tetragonal SrPb2Bi (space group P4/mmm) was studied in hybrid DFT (HSE06), where its DOS within ~0.2 eV of E_F equals 0.511 states/eV per atom.
Within DFT (r2SCAN), MgZrN2 (space group R-3m) is found to have an isotropic shear modulus μ (Hill approximation) of 134.5 GPa, a VRH-averaged elastic modulus E of 326.9 GPa, a single-crystal elastic constant C11 of 449.6 GPa, a single-crystal elastic constant C12 of 102.0 GPa, a single-crystal elastic constant C13 of 67.45 GPa and a single-crystal elastic constant C33 of 363.7 GPa.